First-principles data

When Sr8PdAu2 (space group C2/m) is calculated with DFT (r2SCAN), the Au quadrupolar coupling magnitude is 154 MHz and the highest nuclear quadrupole resonance frequency of gold is 78.3 MHz.
When AuNi3Sb4Sr2 (space group P-4m2) is calculated with DFT (r2SCAN), the Au quadrupolar coupling magnitude is 50.4 MHz and the highest nuclear quadrupole resonance frequency of gold is 25.2 MHz.
When GeHfOs (space group P-62m) is calculated with DFT (r2SCAN), the Os quadrupolar coupling magnitude is 273 MHz and the highest nuclear quadrupole resonance frequency of osmium is 137 MHz.
We ran DFT (r2SCAN) on Ga5Ir2La (space group Immm) and found that its Ir quadrupolar coupling magnitude is 147 MHz and its highest nuclear quadrupole resonance frequency of iridium is 73.4 MHz.